With r2SCAN, we obtain for MnTiVS<sub>4</sub> (Cm) (remark: doubtful: it includes the strain energy of another functional's geometry) an E<sub>f</sub> of -1.16 eV/atom.

With HSE06, we obtain for TiMo3S2Te6 (P3m1) (at 3 GPa) a DOS within ~0.4 eV of E<sub>F</sub> of 0.174 states/eV per atom.

Calculations on ordered Mg<sub>0.25</sub>Cd<sub>0.75</sub>S<sub>0.5</sub>Te<sub>0.25</sub>Se<sub>0.25</sub> (Pm) with PET-OMat-S (machine-learned potential) yield an atomic volume of 28.7 Å^3/atom.

With r2SCAN, we obtain for ordered NaMg<sub>0.5</sub>Hg<sub>0.5</sub>F<sub>3</sub> (R3) a length of lattice vector a of 5.555 Å, a length of lattice vector c of 30.11 Å, a density ρ of 4.765 g cm⁻³ and an average nearest-neighbor distance ⟨d<sub>NN</sub>⟩ of 2.067 Å.